Calculated properties

Within PBEsol+U, alpha-CoNaO2 (remark: doubtful) is found to have a hole mass (harmonic mean over directions) of 3.285 m_e.